First-principles data

formula & system & theory & remark & shortest bond from adsorbate S to surface Ti [Å] \\
\hline
atomic S adsorbed on TiN(111), with a full layer of NH in the places of the next N & coverage 1.08 per nm² & rev-vdW-DF2 & an idealized termination; a bond of the surface opens & 2.13 \\